Crystal, Symmetry, System, Method, Net magnetic moment [μB per atom]
FeRh4ZnCd2, "P4/mmm, No. 123", keeping the FeRh4ZnIn2 lattice, HSE12, 0.68